Calculated properties

With WC, we obtain for ZrMoN2 (P4/mmm) a density of states within about 0.2 eV of the Fermi energy of 0.623 states/eV per atom and a Fermi velocity averaged over the Fermi surface of 4.979 10⁵ m/s. Calculations on SrNi2As2 (I4/mmm) (using the SrCr2As2 cell parameters) with PBE yield a density of states within about 0.2 eV of the Fermi energy of 0.883 states/eV per atom. Calculations on PtCoSi (F-43m) with PBEsol yield a density of states within about 0.2 eV of the Fermi energy of 0.507 states/eV per atom, a Fermi velocity averaged over the Fermi surface of 5.676 10⁵ m/s, a G_VRH of 79.20 GPa, a modulus of elasticity (Hill average) of 212.3 GPa, a ν_VRH of 0.340 and an isotropic aggregate VP of 5.316 km s⁻¹. Calculations on ThIr (Cmcm) with PBEsol yield a density of states within about 0.2 eV of the Fermi energy of 0.598 states/eV per atom, a Fermi velocity averaged over the Fermi surface of 6.107 10⁵ m/s, a G_VRH of 24.26 GPa, a modulus of elasticity (Hill average) of 68.99 GPa, a ν_VRH of 0.422 and an isotropic aggregate VP of 3.406 km s⁻¹. Calculations on Sn2SSe3 (P3m1) with r2SCAN+D3(BJ) yield a density of states within about 0.2 eV of the Fermi energy of 0.326 states/eV per atom. Calculations on Sr2PdZnSi6 (Cm) (at 10 GPa) with rVV10 yield a density of states within about 0.2 eV of the Fermi energy of 0.221 states/eV per atom. Calculations on Hf6BSnSi (P-6) with BLYP yield a density of states within about 0.2 eV of the Fermi energy of 0.547 states/eV per atom. Calculations on Ni3Ag3Sn2 (Pmm2) with PBEsol yield a density of states within about 0.2 eV of the Fermi energy of 0.602 states/eV per atom. Calculations on hafnium monosilicide (HfSi) (Cmmm) (using the NbSi cell parameters) with r2SCAN yield a density of states within about 0.2 eV of the Fermi energy of 0.425 states/eV per atom and a Fermi velocity averaged over the Fermi surface of 5.616 10⁵ m/s. Calculations on TaNbN2 (C2/m) (-1.5% (001) biaxial strain) with rSCAN yield a density of states within about 0.2 eV of the Fermi energy of 0.160 states/eV per atom. Calculations on NbTi2Si6 (C222) with PBE yield a density of states within about 0.2 eV of the Fermi energy of 0.309 states/eV per atom. With PBEsol, we obtain for Hf2ZrCN2 (Imm2) a density of states within about 0.2 eV of the Fermi energy of 0.258 states/eV per atom.